Calculations on interstitial H in TaSi2 [P6222] (most stable site, H next to 2 Si and 2 Ta) with r²SCAN yield a shortest H-Si interatomic distance of 1.86 Å, a shortest H-Ta interatomic distance of 1.90 Å and a distance between the H atom and the closest Si site of the perfect lattice of 1.72 Å.